When an N atom (bonded to 2 C and Hf, and to Si of the surface) of intact adsorbed Hf(NMe2)4 on amorphous Si3N4 with areal densities of 4.3 × 10¹⁴ NH2/cm² and 4.3 × 10¹⁴ NH/cm² (coverage 0.86 per nm²) is calculated with r2SCAN on r2SCAN+rVV10 geometries (remark: one small patch, and a learned potential made the glass; the surface is metastable, as it has a lower form; a bond of the surface opens), the initial-state Bader charge of N (no core hole) is -1.52 e, the Bader charge on N in the core-hole state, including the charge of the hole is -1.33 e and the core-hole-induced increase in the adsorbate's Bader electron count (overestimates CT) is 0.16. When an N atom (bonded to 2 C and Al; accepting an H bond from O) of intact adsorbed Al(NMe2)3 on a-SiO2 (4.1 OH/nm²) (coverage 0.69 per nm²) is calculated with r2SCAN on r2SCAN+rVV10 geometries (remark: one small patch, and a learned potential made the glass; the surface is metastable, as it has a lower form; at best metastable, as a reacted form is lower), the initial-state Bader charge of N (no core hole) is -1.44 e, the Bader charge on N in the core-hole state, including the charge of the hole is -1.28 e and the core-hole-induced increase in the adsorbate's Bader electron count (overestimates CT) is 0.15. We ran r²SCAN on B on Al's site next to interstitial N in wurtzite AlN (P63mc) (charge +3) and found that its Bader charge of one N atom 0.7 Å from the defect center is -0.48 e, its Bader charge of one N atom 1.7 Å from the defect center is -1.02 e, its 2-atom average QTAIM charge for the lower-valued of 2 kinds of N site 1.8 Å from the defect centre is -2.30 e, its Bader charge of one N atom 1.8 Å from the defect center (higher value of the 2 types at that distance) is -1.22 e, its Bader charge of one N atom 3.1 Å from the defect center is -2.38 e and its Bader charge of one Al atom 3.1 Å from the defect center is 2.38 e. We ran r²SCAN on a N_Ga center in wurtzite gallium mononitride (P63mc) (charge +2) and found that its Bader charge of one N atom 0.0 Å from the defect center is 0.07 e, its Bader charge of one N atom 1.3 Å from the defect center is -0.72 e, its average Bader charge of 2 N atoms 1.4 Å from the defect center is -0.89 e, its Bader charge of one N atom 2.7 Å from the defect center is -1.58 e, its average Bader charge of 2 Ga atoms 2.8 Å from the defect center is 1.60 e and its average Bader charge of 2 Ga atoms 2.9 Å from the defect center is 1.61 e. We ran r2SCAN on r2SCAN+rVV10 geometries on an N atom (in C11H24HfN3, which has no bond to the surface; bonded to 2 C and Hf; one of 2 alike) of reacted HfCp(NMe2)3 (turned into C11H24HfN3 (with H from the slab, with no bond to the surface)) on Ru(0001) fully covered with fcc-site H (coverage 0.99 per nm²) (remark: other products may be lower) and found that its initial-state Bader charge of N (no core hole) is -1.27 e.